DFT results

Task: estimate the PBEsol result for Ru3TiAl2 in P-3m1.
Answer: density 8.308 g/cm³, mean distance to the nearest neighbour 2.576 Å, lattice constant a 4.257 Å, lattice constant c 5.158 Å, mean distance from Al to its 8 nearest neighbours 2.593 Å and mean distance from Ti to its 8 nearest neighbours 2.608 Å

Task: estimate the PBE result for Cs2CdCl3F in I4mm.
Answer: density 3.606 g/cm³, mean distance to the nearest neighbour 2.681 Å, lattice constant a 5.402 Å, lattice constant c 15.89 Å, mean distance from Cl to its nearest neighbour 2.676 Å and mean distance from F to its nearest neighbour 2.192 Å

Task: estimate the PBE result for Ge2Se3S in P1.
Answer: density 3.469 g/cm³, mean distance to the nearest neighbour 2.326 Å, lattice constant a 7.095 Å, lattice constant b 7.275 Å, lattice constant c 12.71 Å and mean distance from Se to its 2 nearest neighbours 2.398 Å

Task: estimate the r2SCAN result for Mo2Si3C5 in Imm2.
Answer: density 4.866 g/cm³, mean distance to the nearest neighbour 1.920 Å, lattice constant a 3.174 Å, lattice constant b 15.27 Å, lattice constant c 4.733 Å and mean distance from Mo to its 4 nearest neighbours 2.060 Å

Q: What does PBE give for CrW3 in Fm-3m?
A: The density is 16.60 g/cm³, the mean distance to the nearest neighbour is 2.696 Å, the lattice constant a is 6.227 Å, the mean distance from Cr to its 8 nearest neighbours is 2.696 Å and the mean distance from W to its 8 nearest neighbours is 2.696 Å.

Task: estimate the PBE result for ScInGa2Al4N8 in I4mm.
Answer: density 5.433 g/cm³, mean distance to the nearest neighbour 2.022 Å, lattice constant a 4.306 Å, lattice constant c 17.11 Å, mean distance from Sc to its 6 nearest neighbours 2.193 Å and mean distance from In to its 6 nearest neighbours 2.212 Å

Task: estimate the PBE result for AgAuCu3Al5 in Cm.
Answer: density 6.735 g/cm³, mean distance to the nearest neighbour 2.511 Å, lattice constant a 12.37 Å, lattice constant b 4.179 Å, lattice constant c 7.342 Å and β of the conventional cell 125.0 °

Task: estimate the PBE result for Y4O4Br3Cl in I4mm.
Answer: density 4.295 g/cm³, mean distance to the nearest neighbour 2.543 Å, lattice constant a 5.426 Å, lattice constant c 18.25 Å, mean distance from Cl to its 18 nearest neighbours 3.767 Å and mean distance from Br to its 18 nearest neighbours 3.819 Å

Q: What does PBE give for Bi2Sb2PO4Cl in Cm?
A: The density is 6.975 g/cm³, the mean distance to the nearest neighbour is 2.308 Å, the lattice constant a is 12.61 Å, the lattice constant b is 3.790 Å, the lattice constant c is 8.090 Å and the β of the conventional cell is 102.7 °.

Task: estimate the PBE result for ZrTi3O8 in I-42m.
Answer: density 4.753 g/cm³, mean distance to the nearest neighbour 1.907 Å, lattice constant a 4.887 Å, lattice constant c 10.61 Å and mean distance from Ti to its 4 nearest neighbours 1.902 Å

Q: What does PBE+D3(BJ) give for Ta2Se4S in Cm?
A: The density is 7.701 g/cm³, the mean distance to the nearest neighbour is 2.507 Å, the lattice constant a is 15.94 Å, the lattice constant b is 3.455 Å, the lattice constant c is 5.808 Å and the β of the conventional cell is 106.8 °.

Task: estimate the PBE result for WAlSb in Fmm2.
Answer: density 10.57 g/cm³, mean distance to the nearest neighbour 2.793 Å and mean distance from Sb to its 10 nearest neighbours 2.864 Å

Q: What does PBEsol give for MgCdSnGeO6 in R3?
A: The density is 6.397 g/cm³, the mean distance to the nearest neighbour is 1.973 Å, the lattice constant a is 5.257 Å, the lattice constant c is 13.80 Å, the mean distance from Mg to its 6 nearest neighbours is 2.101 Å and the mean distance from Cd to its 6 nearest neighbours is 2.332 Å.

Q: What does PBEsol give for Fe2NiAl3 in P-3m1?
A: The density is 6.067 g/cm³, the mean distance to the nearest neighbour is 2.448 Å, the lattice constant a is 4.021 Å, the lattice constant c is 4.912 Å, the mean distance from Fe to its 8 nearest neighbours is 2.457 Å and the mean distance from Ni to its 8 nearest neighbours is 2.468 Å.

Task: estimate the rev-vdW-DF2 result for ZrHfBrCl5 in Cm.
Answer: density 4.118 g/cm³, mean distance to the nearest neighbour 2.536 Å, lattice constant a 6.479 Å, lattice constant b 10.92 Å, lattice constant c 6.004 Å and β of the conventional cell 90.24 °

Task: estimate the PBEsol result for ScHf3N in Cmcm.
Answer: density 11.03 g/cm³, mean distance to the nearest neighbour 2.345 Å, lattice constant a 3.161 Å, lattice constant b 12.01 Å, lattice constant c 9.429 Å and mean distance from Hf to its 2 nearest neighbours 2.231 Å

Q: What does PBEsol give for ZnIn3Al6 in P1?
A: The density is 4.784 g/cm³, the mean distance to the nearest neighbour is 2.746 Å, the lattice constant a is 5.613 Å, the lattice constant b is 6.224 Å and the lattice constant c is 6.419 Å.

Q: What does PBEsol give for SnSiC2 in P-4m2?
A: The density is 5.504 g/cm³, the mean distance to the nearest neighbour is 1.982 Å, the mean distance from Si to its 4 nearest neighbours is 1.928 Å and the mean distance from Sn to its 4 nearest neighbours is 2.144 Å.

Q: What does PBEsol give for La8SnPb5 in I-4?
A: The density is 8.126 g/cm³, the mean distance to the nearest neighbour is 3.241 Å, the lattice constant a is 9.753 Å, the lattice constant c is 9.736 Å, the mean distance from Pb to its 8 nearest neighbours is 3.381 Å and the mean distance from Sn to its 8 nearest neighbours is 3.359 Å.

Q: What does r2SCAN give for In2GaAl3Sb5As in Cm?
A: The density is 4.899 g/cm³, the mean distance to the nearest neighbour is 2.630 Å, the lattice constant a is 14.54 Å, the lattice constant b is 4.403 Å, the lattice constant c is 12.45 Å and the β of the conventional cell is 115.2 °.

Task: estimate the PBEsol result for YInGa2Al2N6 in Cm.
Answer: density 5.236 g/cm³, mean distance to the nearest neighbour 1.946 Å, lattice constant a 12.23 Å, lattice constant b 3.306 Å, lattice constant c 7.832 Å and β of the conventional cell 105.5 °

Q: What does PBE+D3(BJ) give for Bi2Sb2SeS3Te2 in Pm?
A: The density is 6.555 g/cm³, the mean distance to the nearest neighbour is 2.794 Å, the lattice constant a is 7.111 Å, the lattice constant b is 4.100 Å, the lattice constant c is 9.774 Å and the β of the conventional cell is 103.9 °.

Task: estimate the PBE result for Ta4NbWCN5 in Pm.
Answer: density 12.98 g/cm³, mean distance to the nearest neighbour 2.078 Å, lattice constant a 5.212 Å, lattice constant b 2.913 Å, lattice constant c 9.123 Å and β of the conventional cell 90.01 °

Task: estimate the PBEsol result for HfSi2N4 in Pm.
Answer: density 5.650 g/cm³, mean distance to the nearest neighbour 1.777 Å, lattice constant a 7.803 Å, lattice constant b 3.057 Å, lattice constant c 7.895 Å and β of the conventional cell 114.9 °